First-principles data

Q: What does hybrid DFT (HSE06) give for Rb2CoPd2S4 in Fmmm?
A: The formation enthalpy is -0.9 eV atom⁻¹.

Q: What does DFT (r2SCAN) give for CsCuO in I4/mmm?
A: The formation enthalpy is -1.1 eV atom⁻¹.

Q: What does DFT (r2SCAN) give for C14 FeBe2 in P63/mmc?
A: The formation enthalpy is -0.2 eV atom⁻¹.

Task: estimate the r2SCAN+rVV10 result for Zn5Se4S in R3m.
Answer: formation enthalpy -0.8 eV atom⁻¹

Q: What does DFT (r2SCAN) give for NaSbP2S6 in P21?
A: The formation enthalpy is -0.5 eV atom⁻¹.

Q: What does DFT (r2SCAN) give for Nd3Ni2Al5 in P4/mbm?
A: The formation enthalpy is -0.6 eV atom⁻¹.

Task: estimate the DFT (r2SCAN) result for LaCeN2 in R-3m.
Answer: formation enthalpy -1.6 eV atom⁻¹

Task: estimate the DFT (r2SCAN) result for MnCo3Ga2 in Cmmm.
Answer: formation enthalpy -0.2 eV atom⁻¹

Q: What does r2SCAN+rVV10 give for CuGa2AsS2 in I-4m2?
A: The formation enthalpy is -0.6 eV atom⁻¹.

Q: What does DFT (r2SCAN) give for Nb4O5 in Cmmm?
A: The formation enthalpy is -2.4 eV atom⁻¹.

Task: estimate the DFT (r2SCAN) result for LiTiCoSn in F-43m.
Answer: formation enthalpy -0.4 eV atom⁻¹

Q: What does r2SCAN+rVV10 give for P4N4F8 in P21/c?
A: The formation enthalpy is -2.0 eV atom⁻¹.